RbBaBr₃ in Pmmn, Cs(Rb) defect, 1 out of 6; hybrid DFT (HSE06); unit-cell parameter a 5.000 Å; b-axis lattice constant 7.956 Å; cell length c 10.48 Å; average nearest-neighbor distance at the 2-coordinate dopant site 3.480 Å; lattice volume change on a per-atom basis 0.930 %
GaAl₃B₂P₆ in C2, Se(P) defect (next to 2 Al and 2 B), 1 out of 18; DFT (r2SCAN); unit-cell parameter a 5.146 Å; b-axis lattice constant 15.89 Å; cell length c 5.148 Å; average nearest-neighbor distance at the 4-coordinate dopant site 2.392 Å; lattice volume change on a per-atom basis 0.981 %